crystal & symmetry & system & functional & remark & width-normalized ballistic conductance at ΔEF = -0.2 eV [G₀/nm] & width-normalized ballistic conductance at ΔEF = -0.1 eV [G₀/nm] & width-normalized ballistic conductance at ΔEF = +0.1 eV [G₀/nm] & width-normalized ballistic conductance at ΔEF = +0.2 eV [G₀/nm] \\
\hline
Cu & Fm-3m & freestanding 0.21 nm thick membrane with (111) surface orientation, made, conduction along [1-21] at 300 K, thickness of 1 atomic plane & r²SCAN & not checked against measurements & 3.18 & 3.23 & 3.31 & 3.34 \\